DFT results

LAK on r2SCAN geometries predicts that an In atom (bonded to 6 O; 2.58 Å from the defect) at an O vacancy (charge +2; the missing O was bonded to 3 In and 1 Ga; nearest metals Ga at 1.8 Å, In at 2.1 Å, In at 2.1 Å, In at 2.6 Å and Ga at 3.8 Å) in amorphous indium gallium oxide with an atomic In:Ga ratio of 2:1 (remark: such values missed their lab check, which had only other elements; a learned potential made the glass; includes a lasting rearrangement of the glass) has a ¹¹⁵In NQCC (C_Q) of -73 MHz.
HSE06 on r2SCAN geometries predicts that an In atom (bonded to 6 O at 2.08 to 2.58 Å) in amorphous In-Ga-Zn oxide (In:Ga:Zn = 10:1:1) (defect-free, quenched sample 5) (remark: such values missed their lab check, which had only other elements; a learned potential made the glass) has a ¹¹⁵In NQCC (C_Q) of -353 MHz.
LAK on r2SCAN geometries gives an In atom (bonded to 5 O; 3.69 Å from the defect) at an O vacancy (charge 0; the missing O was bonded to 2 In and 2 Zn; nearest metals Zn at 1.4 Å, Zn at 1.5 Å, In at 2.4 Å, In at 2.6 Å and Zn at 3.6 Å) in amorphous oxide with a metal composition of In:Ga:Zn = 3:1:1 (remark: such values missed their lab check, which had only other elements; a learned potential made the glass) a ¹¹⁵In NQCC (C_Q) of -214 MHz.